With r2SCAN meta-GGA, we obtain for Sc3MgN (C2/m) an absolute value of eQV_zz/h at the nitrogen nucleus of 0.396 MHz and a highest nuclear quadrupole resonance frequency of nitrogen of 0.320 MHz. With r2SCAN meta-GGA, we obtain for V2WMn (F-43m) a ΔE_f of -0.03 eV atom⁻¹. Calculations on C32H26CuN8O10 (P-1) with r²SCAN+rVV10 yield a magnetic moment at the Cu site of 0.67 μB. Calculations on La4FeGa3O12 (P-1) with r²SCAN+U shifted to the HSE06 gap yield a direct absorption edge (α = 1 μm⁻¹) of 3.99 eV, a calculated E_onset − E_g of 0.21 eV, a direct absorption edge (α = 10 μm⁻¹) of 4.97 eV, an α_direct at λ = 589 nm of 0.00 per μm and an ideal PCE at 0.5 μm absorber thickness (direct transitions only) of 0.1 %. With r2SCAN meta-GGA, we obtain for monoclinic EuO(OH) a per-atom electron population of the occupied Eu(5d) states of 1.2, a normalized first moment of the occupied Eu 5d projected density of states about the VBM of -2.90 eV, a per-atom electron population of the occupied Eu(4f) states of 6.2, a normalized first moment of the occupied Eu 4f projected density of states about the VBM of -1.11 eV, a per-atom electron population of the occupied O(2p) states of 4.9 and a normalized first moment of the occupied O 2p projected density of states about the VBM of -2.70 eV. Calculations on Hf3Co7Ni2 (R-3m) with r2SCAN meta-GGA yield a ΔE_f of -0.25 eV atom⁻¹. With r²SCAN+U, we obtain for Mg2FeSbO6 (R3) an electron effective mass m_n* (density of states) of 5.9 m_0, an effective density of states in the conduction band at room temperature of 3.6e+20 cm^-3, an energy offset of the next same-spin conduction band of 0.09 eV, an effective hole mass of 5.6 m_0, a hole DOS mass m_dh of 7.6 m_0 and an effective density of states in the valence band at room temperature of 5.2e+20 cm^-3. Calculations on C5H8N4O (P2_1/c) with HSE06 hybrid DFT yield a calculated minimum direct energy gap of 5.16 eV and a calculated E_g^SOC of 5.13 eV. Calculations on Pd3Pt2 (I4/mmm) with r2SCAN meta-GGA yield a mean imaginary part of the interband dielectric function from 800 to 2500 nm of 48. With r²SCAN shifted to the HSE06 gap, we obtain for TlYSi2O6 (C2/c) a refractive index at 589 nm in a direction 26° from the a axis of 1.86, a refractive index n_b at 589 nm of 1.89 and a refractive index (589 nm, 38° from c) of 1.92. With r²SCAN+rVV10 shifted to the HSE06 gap, we obtain for C17H19ClN2O (P-1) a calculated E_onset − E_g of 0.02 eV, a direct absorption edge (α = 10 μm⁻¹) of 2.64 eV, an α_direct at λ = 589 nm of 0.00 per μm and an ideal PCE at 0.5 μm absorber thickness (direct transitions only) of 10.9 %. Calculations on Mg2Ni3Sn (R-3m) with r2SCAN meta-GGA yield an absolute value of eQV_zz/h at the nickel nucleus of 12.7 MHz, a highest nuclear quadrupole resonance frequency of nickel of 6.56 MHz, a zz component of the Sn electric-field-gradient tensor in its principal axis system of -16.5 ×10²¹ V/m² and an EFG asymmetry (Sn) of 0.00. With r2SCAN meta-GGA, we obtain for TaCrP4 (Cm) a bare plasma frequency ω_pl of 1.34 eV, an rms electron group velocity at E_F of 2.09 ×10⁵ m/s, a product of electrical resistivity ρ and carrier mean free path λ of 62.6 ×10⁻¹⁶ Ω m², a minimum plasma frequency of 1.22 eV, an ω_p,max of 1.54 eV and a ρλ product along the best axis of 51.0 ×10⁻¹⁶ Ω m². Calculations on Y2HfO5 (P2_1/c) with HSE06 hybrid DFT yield a calculated minimum direct energy gap of 5.86 eV, a calculated E_g^SOC of 5.75 eV and a calculated E_g^dir (with SOC) of 5.86 eV. Calculations on La2PtSn2 (C2/m) with r2SCAN meta-GGA yield a G-modulus of 34.3 GPa, a Young's modulus of 89.1 GPa, a Poisson ratio of 0.30, a ρ_calc of 8.58 g cm⁻³, an inverse volume compressibility of 73.9 GPa and a universal anisotropy factor A_U of 0.31. Calculations on C6H6AgN3O5 (P-1) with HSE06 hybrid DFT yield a calculated minimum direct energy gap of 3.24 eV and a calculated E_g^SOC of 3.11 eV. Calculations on VRu2Pd (P4/mmm) with r2SCAN meta-GGA yield an absolute value of eQV_zz/h at the ruthenium nucleus of 11.2 MHz, a highest nuclear quadrupole resonance frequency of ruthenium of 3.35 MHz, a zz component of the Pd electric-field-gradient tensor in its principal axis system of -1.14 ×10²¹ V/m², an EFG asymmetry (Pd) of 0.00, an absolute value of eQV_zz/h at the palladium nucleus of 18.2 MHz and a highest nuclear quadrupole resonance frequency of palladium of 5.45 MHz. With r²SCAN+rVV10, we obtain for BaSrCdBiAs (Cmc2_1) a stiffness matrix element C11 of 79.7 GPa, a stiffness matrix element C12 of 28.7 GPa, a stiffness matrix element C13 of 25.7 GPa, a stiffness matrix element C22 of 57.1 GPa, a stiffness matrix element C23 of 21.2 GPa and a stiffness matrix element C33 of 53.6 GPa. Calculations on TiFe3Co4 (Pmmm) with r2SCAN meta-GGA yield a ratio of absorption cross-section to particle volume for a small sphere suspended in water at wavelengths of 400 to 700 nm of 9.7 μm²/μm³ and a ratio of absorption cross-section to particle volume for a small sphere suspended in water at wavelengths of 700 to 1350 nm of 3.9 μm²/μm³. Calculations on Pd6Au2Si (Amm2) with r2SCAN meta-GGA yield a (ρλ)_max (worst transport axis) of 20.8 ×10⁻¹⁶ Ω m². With r²SCAN+U, we obtain for Cu3ZnFe4O12 (Im-3) a bulk modulus K of 204 GPa. Calculations on NpCr2Si2 (I4/mmm) with r2SCAN meta-GGA yield a magnetic moment at the Np site of 3.42 μB and a magnetic moment at the Si site of -0.03 μB. Experiment gives it an ordered moment of 1.7 μB (ThCr2Si2 type, for Np). Calculations on MgTiRhAl (F-43m) with r2SCAN meta-GGA yield a G-modulus of 67.4 GPa, a Young's modulus of 174 GPa, a Poisson ratio of 0.29, a ρ_calc of 5.56 g cm⁻³, an inverse volume compressibility of 141 GPa and a universal anisotropy factor A_U of 1.7. Calculations on Ce2OS2 (Pnma) with r2SCAN meta-GGA yield a ΔE_f of -2.91 eV atom⁻¹. Calculations on Bi2MnCl8 (C2/m) with r²SCAN+U+rVV10 shifted to the HSE06 gap yield a n_∞ of 2.14, an ε_∞ of 4.58, an index of refraction at 589 nm of 2.22, a birefringence in the long-wavelength limit of 0.133, a birefringence at 589 nm of 0.149 and an Abbe value of 19. Calculations on Y6PdCu5 (Cmmm) with r2SCAN meta-GGA yield a density of states at the Fermi level of 0.58 per eV per atom. Calculations on CdS (R3m) with r²SCAN + spin-orbit coupling yield a valence-band spin splitting of 0.00 meV and a conduction-electron spin splitting of 0.00 meV. With r2SCAN meta-GGA, we obtain for Sc6Au5Ga (Cmmm) a (ρλ)_max (worst transport axis) of 23.2 ×10⁻¹⁶ Ω m². Calculations on Ti2Rh5Ga (Pbam) with r2SCAN meta-GGA yield a volume of 14.0 Å³/atom. With r2SCAN meta-GGA, we obtain for AcAmB12 (P4/mmm) a ΔE_f of -0.56 eV atom⁻¹. Calculations on TiV3Pd12 (P4/mmm) with r2SCAN meta-GGA yield an average Bader charge of Ti of 1.59 e, an average Bader charge of V of 1.26 e and an average Bader charge of Pd of -0.45 e. With r²SCAN+rVV10, we obtain for Na2CeCl6 (R-3) a ΔE(VB1–VB2) of 0.00 eV.